- extra Ga atom in OSG (SiCOH) with a methyl group on every Si, defect charge 0, energetically preferred site of each cell, arithmetic mean over cells: PBEsol on r²SCAN geometries (remark: not checked against measurements; the glass is a bond-switching model) solution energy relative to bulk Ga 2.67 eV, E_sol (ref. free Ga atom) -0.39 eV
- additional Sr atom in F-doped silica glass (SiOF) with 7% F, in charge state +1, EF = (E_VBM + E_CBM)/2, averaged over the most favourable site per cell: DD-PBE0 on r²SCAN geometries (remark: not checked against measurements; the glass is a bond-switching model) E_sol (ref. free Sr atom) -2.90 eV
- Si42C10O64 model of amorphous silicon oxycarbide containing 9 at.% carbon and no hydrogen, one Cl2 molecule, lowest-energy solute site in one amorphous cell, centred 3.19 Å from the nearest atom of the solute-free host, minimum solute–host separation r(Cl–O) = 3.22 Å: r²SCAN on r²SCAN+rVV10 geometries (remark: not checked against measurements; the glass is a bond-switching model; for the intact gas, which may also react with the glass) insertion energy (from the gas phase, negative when bound) -0.19 eV
- low-density a-SiO2, one HCl molecule, lowest-energy solute site in one amorphous cell, centred 3.28 Å from the nearest atom of the solute-free host, minimum solute–host separation r(H–O) = 2.03 Å: r²SCAN+rVV10 (remark: not checked against measurements; the glass is a bond-switching model) insertion energy (from the gas phase, negative when bound) -0.41 eV, ZPE correction to the solution energy 0.05 eV
- ZrSiO4 with an amorphous structure, one He atom, lowest-energy solute site in one amorphous cell, centred 2.78 Å from the nearest atom of the solute-free host, minimum solute–host separation r(He–O) = 2.79 Å: PBE0-D3(BJ) on r²SCAN+rVV10 geometries (remark: not checked against measurements; a learned potential made the glass) insertion energy (from the gas phase, negative when bound) -0.04 eV
- Mo [Im-3m], N trapped at a vacancy, N next to 5 Mo, including the vacancy's formation, N taken from N2 gas: RPBE on rescaled r²SCAN geometries (remark: not checked against measurements) heat of solution without zero-point correction 1.88 eV, solution energy with zero-point vibrational energy (ZPVE) evaluated at the r2SCAN level 1.90 eV
- Al3Sc [Pm-3m], Ir_Sc defect: DFT-r2SCAN (remark: not checked against measurements) solution energy of Ir relative to bulk Ir and bulk Sc 1.38 eV
- InGaZnO4 with an amorphous structure, one H2 molecule, lowest-energy solute site in one amorphous cell, centred 2.04 Å from the nearest atom of the solute-free host, minimum solute–host separation r(H–O) = 1.99 Å: PBE0-D3(BJ) on r²SCAN+rVV10 geometries (remark: not checked against measurements; a learned potential made the glass; bonds of the glass change; for the intact gas, which may also react with the glass) insertion energy (from the gas phase, negative when bound) 0.21 eV
- interstitial Tl in amorphous SiO2, in charge state +1, EF = (E_VBM + E_CBM)/2, averaged over the most favourable site per cell: r²SCAN+rVV10 on r²SCAN geometries (remark: not checked against measurements; a learned potential made the glass) solution energy relative to bulk Tl -0.27 eV, E_sol (ref. free Tl atom) -2.62 eV
- TiC [Fm-3m], V_C–B complex, vacancy creation plus B insertion beside 6 Ti, B2H6 dissociating to supply B and give off H2, removed C at the pure element's chemical potential: RPBE on rescaled r²SCAN geometries (remark: not checked against measurements) heat of solution without zero-point correction 1.27 eV, solution energy with zero-point vibrational energy (ZPVE) evaluated at the r2SCAN level 0.95 eV
- Si2N2O with an amorphous structure, one triplet O2 molecule, deepest energy well in a single cell, centered 2.58 Å from the closest atom of the undisturbed matrix, with a closest O–O contact of 2.54 Å: rev-vdW-DF2 on r²SCAN+rVV10 geometries (remark: not checked against measurements; a learned potential made the glass; the search can miss sites where the gas takes an electron or reacts) insertion energy (from the gas phase, negative when bound) 0.10 eV
- Si3N4 with an amorphous structure, one Ne atom, lowest-energy solute site in one amorphous cell, centred 2.7 Å from the nearest atom of the solute-free host, minimum solute–host separation r(Ne–N) = 2.72 Å: r²SCAN+rVV10 (remark: not checked against measurements; a learned potential made the glass) insertion energy (from the gas phase, negative when bound) 0.05 eV, ZPE correction to the solution energy 0.03 eV
- Au [Fm-3m], vacancy-trapped hydrogen, H coordinated by 3 Au, vacancy formation energy included, H referenced to gas-phase H2: RPBE on rescaled r²SCAN geometries (remark: not checked against measurements) heat of solution without zero-point correction 0.99 eV, solution energy with zero-point vibrational energy (ZPVE) evaluated at the r2SCAN level 1.01 eV
- Al3O3N with an amorphous structure, one He atom, lowest-energy solute site in one amorphous cell, centred 2.54 Å from the nearest atom of the solute-free host, minimum solute–host separation r(He–O) = 2.57 Å: PBE0-D3(BJ) on r²SCAN+rVV10 geometries (remark: not checked against measurements; a learned potential made the glass) insertion energy (from the gas phase, negative when bound) 0.09 eV
- borophosphosilicate glass (Si28B6P4O75, B:P:Si = 3:2:14), one H2O molecule, lowest-energy solute site in one amorphous cell, centred 2.32 Å from the nearest atom of the solute-free host, minimum solute–host separation r(H–O) = 1.54 Å: r²SCAN+rVV10 (remark: not checked against measurements; the glass is a bond-switching model) insertion energy (from the gas phase, negative when bound) -0.98 eV, ZPE correction to the solution energy 0.14 eV
- MoSi2 [I4/mmm], Cu_Si defect: PBEsol on r²SCAN geometries (remark: not checked against measurements; may not be converged with the cell's size) solution energy of Cu relative to bulk Cu and bulk Si 1.52 eV